At the GGA-PBEsol level, CdMg3S3Se in R3m shows a volume of 24 Å³/atom. At the HSE06@PBE level, the (010) surface of BeZn2S2Te in Imm2 (7.8 Å film) shows an electron affinity of 2.9 eV.